Computed values

I2O2Sr2Zn [I4/mmm, No. 139] by MACE-MPA-0+D3(BJ) (machine-learned potential) => bulk elastic modulus 35 GPa
D022 Al3V, arsenic-for-vanadium substitution, on 1 of 9 sublattice sites by PET-MAD-S 1.6 (machine-learned potential) => energy of substitution 3.33 eV
MnRuVZn(110) slab [F-43m, No. 216], t_film = 8.3 Å by r2SCAN+rVV10 (remark: doubtful) => surface energy per unit area 2.24 J m⁻²
CeNbO4 [I41/a], (001) surface, 5.6 Å film by DFT-PBEsol => surface energy per unit area 0.74 J m⁻²
Ru4RhAl5 [P4/mmm], (110) surface, 8.4 Å film by DFT-r2SCAN => average distance from each atom to its closest neighbor 2.556 Å, slab thickness d between the centres of the outermost atoms 6.327 Å, separation of the closest pair of atoms 2.520 Å
TaW3(010) slab [Immm, No. 71], t_film = 9.0 Å by DFT-r2SCAN => average distance from each atom to its closest neighbor 2.705 Å, slab thickness d between the centres of the outermost atoms 6.804 Å, separation of the closest pair of atoms 2.670 Å
Y2PtAs2, (11-20) film, about 8 Å thick (on the ordered crystal's own axes), with Ag for the outermost Pt by vdW-DF3-opt2 => vacuum work function 3.87 eV
FeNi7 [P4/mmm, No. 123], neutral vacancy on the nickel sublattice (site 3 of 3), in the iron-rich limit, using a cell of 32 atoms by SevenNet-l3i5 (machine-learned potential) => E_form 1.06 eV
BaCaOSb2Sr2 [I4mm, No. 107] by rSCAN => ΔE_mix vs. I4mm BaSr3Sb2O and I4mm BaCa3Sb2O 47.24 meV/atom
In2AlTe4 [I-42m], (101) surface, 11.3 Å film by DFT-PBEsol => average distance from each atom to its closest neighbor 2.672 Å, slab thickness d between the centres of the outermost atoms 9.814 Å, separation of the closest pair of atoms 2.550 Å
Ba2O6RuTi [P4/mmm, No. 123], neutral vacancy on the oxygen sublattice (next to 2 Ru), 40-atom simulation cell, with respect to the elemental phases by r2SCAN+D3(BJ)-ATM (remark: doubtful: it includes the strain energy of another functional's geometry) => E_form 3.96 eV
BrIKRb [P4/mmm, No. 123], tellurium-for-iodine substitution, on 1 of 8 sublattice sites by DFT (LDA) (remark: doubtful: it includes the strain energy of another functional's geometry) => energy of substitution 3.52 eV